[r²SCAN ΔSCF on r²SCAN+rVV10 geometries] clean β-Si3N4(0001) surface, surface N atom (bonded to 2 Si, and to C of the adsorbate; 0.3 Å below the adsorbate-free surface's top heavy atom; one of 2 alike) beside intact adsorbed hexafluoroacetylacetone (enol), 0.67 nm⁻² coverage (remark: its lab check passed, but had no case like this; the surface is metastable, as it has a lower form; at best metastable, as a reacted form is lower): N 1s binding energy (referenced to the vacuum level of the adsorbate-free surface, calibrated to one measured line) = 403.58 eV, XPS chemical shift of N 1s from the substrate component = 0.94 eV, initial-state contribution to the N 1s core-level shift relative to the substrate peak = 0.58 eV, N 1s XPS shift due to final-state effects, measured from the substrate's own peak = 0.36 eV
[RPBE on rescaled rev-vdW-DF2 geometries] Zr in place of one Si atom 3.8 Å below the Co/Si-terminated CoSi2(110) surface (remark: the same calculation in rev-vdW-DF2 missed its lab check on pure metals): E_sub (Zr replacing Si, solid Zr and Si as references) = 0.42 eV
[RPBE//rev-vdW-DF2] reaction Ni(Me-amd)2(g) + 4 HCOOH(g) → Ni(s) + 4 HCN(g) + 8 CO(g) + 11 H2(g), Me-amd: N,N'-dimethylacetamidinate (remark: this method missed its lab check, putting depositions too far uphill): ΔE_rxn (electronic) = 13.91 eV, Gibbs free energy of reaction at 200 °C and 1 bar partial pressure of each gas = -0.84 eV, Gibbs free energy of reaction at 300 °C and 1 bar partial pressure of each gas = -3.31 eV, Gibbs free energy of reaction at 400 °C and 1 bar partial pressure of each gas = -5.78 eV
[harmonic transition-state theory on optB88-vdW//rev-vdW-DF2] elementary step CH3OH* → CH3O* + H* on O-covered Ru(10-15) with 8.9 preadsorbed O atoms per nm², slab cell with a surface area of 1.35 nm² (remark: the same calculation in rev-vdW-DF2 missed its lab check on clean surfaces' barriers; the layer rearranges into a higher form than its reference, and a lower one may exist; the search may have missed a lower arrangement of the layer): 200 °C forward rate constant, log10(k/s⁻¹) = 0.4, 300 °C forward rate constant, log10(k/s⁻¹) = 2.7, 400 °C forward rate constant, log10(k/s⁻¹) = 4.3, log10 of the reverse rate constant in s⁻¹ at 300 °C, per site at unit coverages = 4.9
[r²SCAN+rVV10] Hf0.5Zr0.5O2 (polar orthorhombic, No. 29) doped with Y on 6.25% of cation sites and H on 3.12% of anion sites, zero stress, single Hf15Zr15Y2O62H2 SQS, homogeneous polarization switching via the tetragonal phase (remark: not checked against measurements): ferroelectric switching barrier = 57.1 meV per formula unit, ΔE(reversed − initial), same dopant site occupancy = 19.6 meV per formula unit, spontaneous polarization P_s (half the switched charge along c) = 49.7 μC/cm2
[r²SCAN] amorphous In-Zn oxide (In:Zn = 5:1), O atom (bonded to 3 In and 1 Zn; 3.68 Å from the defect) at interstitial H (charge -1; as a hydroxyl; nearest metals Zn at 2.4 Å, Zn at 2.4 Å, Zn at 2.5 Å, In at 2.5 Å and In at 3.1 Å) (remark: not checked against measurements; a learned potential made the glass; metals trap two of the electrons, and in HSE06 such forms are almost never as stable as charge +1; includes a lasting rearrangement of the glass; without the cell's charged background, about 0.2 eV higher per unit of positive charge; with the core hole its sign may differ): initial-state ΔBE(O 1s) vs. the O mean in the defect-free film = 0.58 eV, ΔE_B(O 1s, initial state) with respect to the same site in the defect-free cell = -0.08 eV
[HSE06 on r²SCAN geometries] non-crystalline In-Ga oxide of metal composition In:Ga = 1:2, In atom (bonded to 6 O; 3.04 Å from the defect) at an O vacancy with one H 2.7 Å away (charge -1; as H on metal; the missing O was bonded to 1 In and 2 Ga; the metals nearest to the vacant site are Ga at 0.8 Å, In at 2.3 Å, Ga at 2.8 Å, Ga at 3.2 Å and Ga at 3.5 Å) (remark: such values missed their lab check, which had only other elements; a learned potential made the glass; metals trap two of the electrons, and in HSE06 such forms are almost never as stable as charge +1; the sign means little, as η is near 1): ¹¹⁵In quadrupolar coupling constant C_Q = -302 MHz
[optB86b-vdW on r²SCAN geometries] orthorhombic NiSi (nickel monosilicide) in Pnma, Be interstitial (Be_i) (remark: not checked against measurements): heat of solution of Be from bulk beryllium = 1.03 eV
[HSE06 on r²SCAN geometries] F-43m GaP with [Cd_Ga] = 1.5×10²¹ cm⁻³ (6.25% of Ga sites), periodic dopants in charge state q = 0, undoped lattice parameters from r2SCAN, w/o SOC (remark: this method missed its lab check): m_opt (pristine host, rigid-band model, equal hole density) = 0.475 m₀, bare plasma frequency ω_p of the pristine host under rigid-band p-type doping to the same carrier density = 2.12 eV
[HSE06 (relaxed in HSE06)] hydrogen-occupied oxygen vacancy (one H) in a-In-Sn-Zn-O, metal atomic ratio In:Sn:Zn = 4:1:1 (remark: a learned potential made the glass; not checked against measurements; in r2SCAN it would probably ionise first at some sites): standard deviation of the easiest single hop's barrier height over sites, for H hopping from metal to metal in charge state +1 = 0.67 eV, standard deviation over sites of the lowest single-hop barrier, charge +1, from H on metal to a hydroxyl = 0.36 eV
[HSE06] missing O atom near the interface of amorphous HfO2 with amorphous SiO2, 0.6 Å into the amorphous HfO2 from interface 2, total charge 0, reaction: the O vacancy + H2 → 2 H on its cations (remark: one path at one site in one model; not checked against measurements): initial-state energy relative to the isolated neutral site and gas-phase H2 = 0.99 eV, energy of the transition state with respect to the neutral site plus free H2 = 1.43 eV, final-state energy, E_FS, with the bare neutral site and H2 in the gas phase as the energy zero = -0.70 eV
[PW6B95-D3(BJ)//ωB97X-D3(BJ)] prereaction complex for gas-phase formation of In(PH2)F2 and HF from InF3 and PH3 by protonolysis, singlet spin state (remark: not checked against measurements): ΔH(298 K) relative to separated reactants = -80.9 kJ mol⁻¹